DFT results

r2SCAN meta-GGA run on Al7MgBa2 (space group P-4m2, No. 115), neutral barium vacancy, 30-atom cell finished: mean outward shift of the defect site's first shell of neighbours = -0.038 Å, largest shift of a host atom = 0.068 Å
r2SCAN meta-GGA run on Ti4SnC2Se (space group P-6m2), neutral Ti-on-Sn antisite, 32-atom cell finished: mean outward shift of the defect site's first shell of neighbours = -0.006 Å, largest shift of a host atom = 0.037 Å
r2SCAN meta-GGA run on Ag2Te3Mo3O16 (space group C2), neutral O vacancy (site 6 of 8), 24-atom cell finished: mean outward shift of the defect site's first shell of neighbours = 0.328 Å, largest shift of a host atom = 1.012 Å
r2SCAN meta-GGA run on Zn5ScMg4 (space group P4/mmm, No. 123), neutral zinc on the scandium site, 40-atom cell finished: mean outward shift of the defect site's first shell of neighbours = -0.207 Å, largest shift of a host atom = 0.222 Å
rev-vdW-DF2 run on InGaSe2 (space group P3m1), neutral Se vacancy (site 4 of 4), 32-atom cell finished: mean outward shift of the defect site's first shell of neighbours = 0.253 Å, largest shift of a host atom = 0.932 Å
r2SCAN meta-GGA run on Mg2BiN (space group R-3m), neutral Mg-on-Bi antisite, 28-atom cell finished: mean outward shift of the defect site's first shell of neighbours = -0.037 Å, largest shift of a host atom = 0.100 Å
r2SCAN meta-GGA run on Sn3Pd12Ti (space group P4/mmm, No. 123), neutral tin on the palladium site (site 5 of 5), 32-atom cell finished: mean outward shift of the defect site's first shell of neighbours = 0.048 Å, largest shift of a host atom = 0.248 Å
r2SCAN meta-GGA run on MgScCrS4 (space group Imma), neutral Cr-on-Mg antisite, 28-atom cell finished: mean outward shift of the defect site's first shell of neighbours = -0.057 Å, largest shift of a host atom = 0.089 Å
r2SCAN meta-GGA run on HgCd7Se7Te (space group P3m1, No. 156), neutral mercury on the selenium site (site 6 of 7), 48-atom cell finished: mean outward shift of the defect site's first shell of neighbours = 0.218 Å, largest shift of a host atom = 0.443 Å
r2SCAN meta-GGA run on AlRbC2O6 (space group R-3, No. 148), neutral aluminum vacancy, 40-atom cell finished: mean outward shift of the defect site's first shell of neighbours = 0.205 Å, largest shift of a host atom = 0.430 Å
r2SCAN meta-GGA run on Sn3Ge12Si (space group Pm, No. 6), neutral germanium vacancy (site 3 of 12), 32-atom cell finished: mean outward shift of the defect site's first shell of neighbours = -0.410 Å, largest shift of a host atom = 0.582 Å
r2SCAN meta-GGA run on Zr4InN2 (space group Cmcm), neutral Zr vacancy (3-fold site), 28-atom cell finished: mean outward shift of the defect site's first shell of neighbours = 0.112 Å, largest shift of a host atom = 0.318 Å
r2SCAN meta-GGA run on In6P2As3Sb (space group P-4m2), neutral Sb-on-As antisite (site 2 of 2), 24-atom cell finished: mean outward shift of the defect site's first shell of neighbours = 0.121 Å, largest shift of a host atom = 0.124 Å
r2SCAN meta-GGA run on NbHf4C2N3 (space group I4mm, No. 107), neutral carbon vacancy (next to 2 Hf and 4 Nb), 50-atom cell finished: mean outward shift of the defect site's first shell of neighbours = 0.074 Å, largest shift of a host atom = 0.093 Å
r2SCAN meta-GGA run on GaCrMgS4 (space group Imma, No. 74), neutral gallium on the chromium site, 28-atom cell finished: mean outward shift of the defect site's first shell of neighbours = 0.033 Å, largest shift of a host atom = 0.040 Å
r2SCAN meta-GGA run on SnCd2S2Se (space group P3m1, No. 156), neutral tin vacancy, 24-atom cell finished: mean outward shift of the defect site's first shell of neighbours = -0.025 Å, largest shift of a host atom = 0.169 Å
r2SCAN meta-GGA run on Ge3Si5 (space group P-4m2, No. 115), neutral germanium vacancy (site 2 of 2), 32-atom cell finished: mean outward shift of the defect site's first shell of neighbours = -0.176 Å, largest shift of a host atom = 0.194 Å
DFT (PBEsol) run on CoTbC (space group P42/mmc, No. 131), neutral cobalt vacancy, 24-atom cell finished: mean outward shift of the defect site's first shell of neighbours = 0.006 Å, largest shift of a host atom = 0.112 Å
r2SCAN meta-GGA run on La8Ge3AsTe4 (space group R-3m, No. 166), neutral tellurium vacancy (site 2 of 2), 32-atom cell finished: mean outward shift of the defect site's first shell of neighbours = 0.015 Å, largest shift of a host atom = 0.051 Å
r2SCAN meta-GGA run on GaNiNb4 (space group P4/mcc, No. 124), neutral gallium vacancy, 24-atom cell finished: mean outward shift of the defect site's first shell of neighbours = -0.032 Å, largest shift of a host atom = 0.083 Å
r2SCAN meta-GGA run on AlScY6N8 (space group R-3m, No. 166), neutral yttrium vacancy (site 1 of 3), 48-atom cell finished: mean outward shift of the defect site's first shell of neighbours = 0.182 Å, largest shift of a host atom = 0.189 Å
DFT (PBEsol) run on CuNi3 (space group Imm2, No. 44), neutral copper vacancy, 36-atom cell finished: mean outward shift of the defect site's first shell of neighbours = -0.037 Å, largest shift of a host atom = 0.054 Å
DFT (PBEsol) run on Cu3Co5 (space group Fmm2, No. 42), neutral cobalt on the copper site (site 2 of 2), 32-atom cell finished: mean outward shift of the defect site's first shell of neighbours = -0.013 Å, largest shift of a host atom = 0.025 Å
r2SCAN meta-GGA run on Mg5Sr (space group P6/mmm, No. 191), neutral magnesium on the strontium site, 72-atom cell finished: mean outward shift of the defect site's first shell of neighbours = -0.051 Å, largest shift of a host atom = 0.234 Å
r2SCAN meta-GGA run on Fe4BaSb12 (space group Im-3, No. 204), neutral antimony on the iron site, 34-atom cell finished: mean outward shift of the defect site's first shell of neighbours = 0.322 Å, largest shift of a host atom = 0.329 Å
r2SCAN meta-GGA run on Rh8LaMg3 (space group Cm, No. 8), neutral magnesium on the rhodium site (site 4 of 4), 36-atom cell (remark: doubtful: the result may have an error that comes from the set-up or the analysis) finished: mean outward shift of the defect site's first shell of neighbours = 0.045 Å
r2SCAN meta-GGA run on SnCdPb2Te4 (space group R3m, No. 160), neutral cadmium on the tellurium site (next to 3 Cd and 3 Pb), 32-atom cell finished: mean outward shift of the defect site's first shell of neighbours = -0.016 Å, largest shift of a host atom = 0.283 Å
r2SCAN meta-GGA run on CsRbLi2Se2 (space group P4mm), neutral Se vacancy (site 1 of 2), 48-atom cell finished: mean outward shift of the defect site's first shell of neighbours = 0.086 Å, largest shift of a host atom = 0.087 Å
r2SCAN meta-GGA run on CuAgO2 (space group P63/mmc, No. 194), neutral oxygen vacancy, 32-atom cell finished: mean outward shift of the defect site's first shell of neighbours = -0.027 Å, largest shift of a host atom = 0.154 Å
r2SCAN meta-GGA run on Zn3CdO4 (space group R-3m, No. 166), neutral zinc on the cadmium site, 32-atom cell finished: mean outward shift of the defect site's first shell of neighbours = -0.107 Å, largest shift of a host atom = 0.108 Å
r2SCAN meta-GGA run on NbZr3C4 (space group Cmmm, No. 65), neutral zirconium vacancy (site 1 of 2), 32-atom cell finished: mean outward shift of the defect site's first shell of neighbours = 0.123 Å, largest shift of a host atom = 0.124 Å
r2SCAN meta-GGA run on Ga4Zn3PtCa2 (space group P-4m2, No. 115), neutral platinum on the gallium site (site 2 of 3), 30-atom cell finished: mean outward shift of the defect site's first shell of neighbours = -0.038 Å, largest shift of a host atom = 0.121 Å